Calculated properties

compound	case	theory	remark	⁶⁷Zn quadrupolar coupling constant C_Q [MHz]	asymmetry parameter η of the electric field gradient tensor
amorphous InGaZnO4 of low density (5.53 g/cm³)	Zn atom (bonded to 4 O; 3.36 Å from the defect) at an O vacancy holding one H (charge -1; as H on metal; the missing O was bonded to 1 Ga and 2 Zn; nearest metals Zn at 1.2 Å, Zn at 1.8 Å, Ga at 1.9 Å, Zn at 3.3 Å and Ga at 3.8 Å)	r²SCAN	such values missed their lab check; a learned potential made the glass; it may ionize in a larger cell; metals trap two of the electrons, and in HSE06 such forms are almost never as stable as charge +1; the sign means little, as η is near 1	-16.7	0.97